Calculated properties

[r²SCAN+rVV10] YNi2In in No. 51: atomic volume = 17.4 A^3/atom
[derived from r²SCAN and from the RPA on formation and cohesion (on r²SCAN's orbitals)] MnP-type PtGe in No. 62: shift in formation energy E_f on going from DFT to RPA = 0.021 eV/atom
[r²SCAN+U] NiMnF6 in No. 148, (01-12) surface plane: ionization energy = 9.58 eV
[r²SCAN] Al4GeO8 in No. 12: density = 3.99 g/cm3, E_compound − E_competing phases = 16 meV per atom, atomisation energy per atom = 6.11 eV/atom; vs experiment: Al4GeO8 (phase not stated): density 3.63 g/cm³